{"formula": "the reaction CH3CH(CH3)CHC(CH3)CH3* → CH3C(CH3)CHC(CH3)CH3* + H* on Ru(10-15)", "xc": "RPBE//rev-vdW-DF2", "remark": "not checked against measurements", "reaction energy for separately adsorbed reactants and products [eV]": -0.48}
{"formula": "reaction MoCp(CO)2(NO)* + O* → MoCp(CO)(NO)* + CO2* on Mo(321)", "xc": "RPBE//rev-vdW-DF2", "remark": "this method puts whole depositions too far uphill", "reaction energy for separately adsorbed reactants and products [eV]": 0.91}